First-principles data

Task: estimate the DFT-HSE06 result for a (110)-oriented surface of Ca2ZnGa6 (space group C2/m) (15.1-Å-thick slab) (remark: doubtful: it includes the strain energy of another functional's geometry).
Answer: surface energy 0.79 J/m2

Q: What does DFT-HSE06 give for a (010)-oriented surface of Cu2GeS3 (space group Imm2) (22.1-Å-thick slab) (remark: doubtful: it includes the strain energy of another functional's geometry)?
A: The surface energy is 0.27 J/m2.

Q: What does DFT (LDA) give for the (10-10) surface of CaCu2Si (space group P63/mmc) (10.5 Å film) (remark: doubtful: it includes the strain energy of another functional's geometry)?
A: The surface energy is 1.61 J/m2.

Q: What does r2SCAN+D3(BJ)-ATM give for a (010)-oriented surface of Mg2CdTe3 (space group Cc) (6.8-Å-thick slab)?
A: The surface energy is 0.43 J/m2.

Q: What does DFT-PBEsol give for a (11-20)-oriented surface of Au2SnSb (space group R-3m) (6.1-Å-thick slab)?
A: The surface energy is 0.70 J/m2.

Task: estimate the r2SCAN+SOC result for a (100)-oriented surface of AlSnS2 (space group I4/mcm) (7.8-Å-thick slab).
Answer: surface energy 0.12 J/m2

Task: estimate the PET-OMat-S (machine-learned potential) result for a (110)-oriented surface of MgVCo2 (space group P4/mmm) (6.1-Å-thick slab).
Answer: surface energy 1.91 J/m2

Q: What does HISS give for a (001)-oriented surface of Ag8Sn (space group I4/mmm) (6.1-Å-thick slab) (remark: doubtful: it includes the strain energy of another functional's geometry)?
A: The surface energy is 0.84 J/m2.

Q: What does DFT-PBEsol give for a (010)-oriented surface of Ag3Zn3Al2 (space group C2/m) (6.9-Å-thick slab)?
A: The surface energy is 0.88 J/m2.

Task: estimate the DFT-r2SCAN result for a (10-10)-oriented surface of Mg5Bi (space group P-62m) (19.2-Å-thick slab).
Answer: surface energy 0.71 J/m2

Q: What does PET-OMat-S (machine-learned potential) give for the (11-20) surface of CdInSbSe (space group R3m) (13.4 Å film)?
A: The surface energy is 0.25 J/m2.

Task: estimate the DFT-PBEsol result for a (100)-oriented surface of orthorhombic perovskite YGaO3 (5.5-Å-thick slab).
Answer: surface energy 1.31 J/m2

Task: estimate the rMS-RPBEl result for a (110)-oriented surface of Ag4SbSe4 (space group C2/m) (11.0-Å-thick slab) (remark: doubtful: it includes the strain energy of another functional's geometry).
Answer: surface energy -0.02 J/m2

Q: What does DFT-HSE06 give for a (001)-oriented surface of ScZr8 (space group I4/mmm) (6.6-Å-thick slab) (remark: doubtful: it includes the strain energy of another functional's geometry)?
A: The surface energy is 1.46 J/m2.

Task: estimate the DFT-PBEsol result for a (11-20)-oriented surface of Zr2GaC (space group R-3m) (6.6-Å-thick slab).
Answer: surface energy 2.33 J/m2

Task: estimate the OFR2 result for the (101) surface of Sc3Ni2Ga (space group P4/mmm) (12.0 Å film) (remark: doubtful: it includes the strain energy of another functional's geometry).
Answer: surface energy 1.75 J/m2